Calculated properties

C2/c Cu6Sn5(100) on Fm-3m ZrO2(110)
functional: r2SCAN+rVV10 with HSE06 band edges
remark: this method failed a lab check: a barrier's change between two metals on one substrate
electron barrier: 1.36 eV
hole barrier: 3.63 eV

1L SnS supported on Td-MoTe2
functional: r2SCAN+rVV10 with HSE06 band edges
remark: this method failed a lab check: a barrier's change between two contacts, against spectra
electron barrier: 1.587 eV
hole barrier: 0.551 eV

Pnma TiSi(001) on F-43m BeTe(110)
functional: r2SCAN+rVV10 with HSE06 band edges
remark: this method failed a lab check: a barrier's change between two metals on one substrate
electron barrier: 1.34 eV
hole barrier: 1.04 eV

Mg_Ga at the interface of Al(001) with As-terminated GaAs(001), 1.56×10¹⁴ per cm²
functional: r²SCAN
remark: the Fermi level reaches a band edge; an idealized interface; this method failed its lab check on Si and Ge
electron barrier: 0.94 eV
hole barrier: 0.02 eV

tetragonal Y2BiO2(001)/cubic CdTe(110) contact
functional: r2SCAN+rVV10 with HSE06 band edges
remark: this method failed a lab check: a barrier's change between two metals on one substrate
electron barrier: 0.72 eV
hole barrier: 0.57 eV

hexagonal WC(11-20)/trigonal CaSb2O6(10-11) contact
functional: r2SCAN+rVV10 with HSE06 band edges
remark: this method failed a lab check: a barrier's change between two metals on one substrate
electron barrier: 0.54 eV
hole barrier: 4.27 eV

cubic ZrC(100)/orthorhombic BaB2Se6(001) contact
functional: r2SCAN+rVV10 with HSE06 band edges
remark: this method failed a lab check: a barrier's change between two metals on one substrate
electron barrier: 0.76 eV
hole barrier: 1.83 eV

YZn3/GaP(001) Schottky contact
functional: r2SCAN with HSE06 band edges
remark: this method failed its lab check
electron barrier: 0.59 eV
hole barrier: 1.64 eV

HfSi2 on 3C-SiC(110)
functional: r2SCAN with HSE06 band edges
remark: this method failed its lab check
electron barrier: 0.62 eV
hole barrier: 1.60 eV

1L MoSSe (S side down) supported on HfN(100)
functional: r2SCAN+rVV10 with HSE06 band edges
remark: this method failed a lab check: a barrier's change between two contacts, against spectra
electron barrier: 0.371 eV
hole barrier: 1.576 eV

hexagonal Ti(10-10)/orthorhombic AgCu2PS4(010) contact
functional: r2SCAN+rVV10 with HSE06 band edges
remark: this method failed a lab check: a barrier's change between two metals on one substrate
electron barrier: 1.80 eV
hole barrier: 0.70 eV

TiP/Si(110) Schottky contact
functional: r2SCAN with HSE06 band edges
remark: this method failed its lab check
electron barrier: 0.42 eV
hole barrier: 0.70 eV

Ir(111) on CaO(110) (rock salt structure)
functional: r2SCAN+rVV10 with HSE06 band edges
electron barrier: 2.61 eV

I4/mmm HfH2(101) on C2/c Nb2O5(001)
functional: r2SCAN+rVV10 with HSE06 band edges
remark: this method failed a lab check: a barrier's change between two metals on one substrate
electron barrier: 0.26 eV
hole barrier: 3.84 eV

P63/mmc NiSb(10-10) on P4/nmm SnO(001)
functional: r2SCAN+rVV10 with HSE06 band edges
remark: this method failed a lab check: a barrier's change between two metals on one substrate
electron barrier: 0.04 eV
hole barrier: 0.21 eV

a-Ga0.7Mg0.3O1.16N0.13/Si
functional: r2SCAN with hybrid band edges
remark: a learned potential made the glass; this method failed its lab check
electron barrier: -0.106 eV
hole barrier: 3.561 eV

1L MoSe2 supported on Y(10-10)
functional: r2SCAN+rVV10 with HSE06 band edges
remark: this method failed a lab check: a barrier's change between two contacts, against spectra
electron barrier: 0.818 eV
hole barrier: 0.987 eV

RhIn/N-terminated diamond(110) Schottky contact
functional: r2SCAN with HSE06 band edges
remark: this method failed its lab check
electron barrier: 3.09 eV
hole barrier: 2.21 eV

PdSi/Si(110) Schottky contact, with interfacial B
functional: r2SCAN with HSE06 band edges
remark: this method failed its lab check
electron barrier: 0.84 eV
hole barrier: 0.28 eV

amorphous Ba0.7B0.3O1.15 on Si
functional: r2SCAN with hybrid band edges
remark: a learned potential made the glass; this method failed its lab check
electron barrier: 1.39 eV
hole barrier: 2.564 eV

Au/Ge(001) Schottky contact
functional: r2SCAN with HSE06 band edges
electron barrier: 0.68 eV
hole barrier: -0.03 eV
observed: Au on Ge: Schottky barrier for electrons 0.59 eV (300 K, n-type), Schottky barrier for holes 0.07 eV (Fermi level above valence maximum at interface, from Schottky barrier data)

1L phosphorene supported on Nb(110)
functional: r2SCAN+rVV10 with HSE06 band edges
remark: the sheet didn't stay whole; this method failed a lab check: a barrier's change between two contacts, against spectra
electron barrier: 0.336 eV
hole barrier: 1.181 eV

hexagonal Ti5Si3(10-10)/cubic Dy2O3(110) contact
functional: r2SCAN+rVV10 with HSE06 band edges
remark: this method failed a lab check: a barrier's change between two metals on one substrate; 4f levels left out
electron barrier: 0.81 eV
hole barrier: 4.68 eV

Lu3Si5 on Si(111), with segregated Ag
functional: r2SCAN with HSE06 band edges
remark: this method failed its lab check
electron barrier: 0.16 eV
hole barrier: 0.96 eV